Calculated properties

r2SCAN+rVV10 run on hydroxylated m-HfO2(-111) surface bearing 2.3 terminal and 2.3 bridging OH plus 2.3 H2O per nm², reaction O-H* + Ta(NMe2)5 → O-Ta(NMe2)4* + HNMe2 (first ligand exchange), cell cross-section 1.31 nm² parallel to the surface finished: Bader charge of the reacting H atom at the transition state = 0.60 e, Bader charge of the reacting Ta atom at the transition state = 2.73 e, Bader charge of the reacting N atom at the transition state = -1.22 e
r2SCAN+rVV10 run on (101) face of α-cristobalite (SiO2) bearing 4.9 single silanols (≡Si–OH) per square nanometre, reaction O-H* + Ge(OMe)4 → O-Ge(OMe)3* + MeOH (first ligand exchange), calculated in a cell of 1.63 square nanometers (remark: charges from the smooth valence density) finished: Bader charge on the reacting H atom in the transition state = 0.65 e, Bader charge on the reacting Ge atom in the transition state = 2.46 e
r2SCAN+rVV10 run on β-Si3N4(0001) with respective NH2 and NH surface densities of 6.0 and 6.0 nm⁻², reaction N-H* + Ge(NMe2)4 → N-Ge(NMe2)3* + HNMe2 (first ligand exchange), calculated in a cell of 1.50 square nanometers (remark: charges from the smooth valence density) finished: Bader charge on the reacting H atom in the transition state = 0.53 e, Bader charge on the reacting Ge atom in the transition state = 2.07 e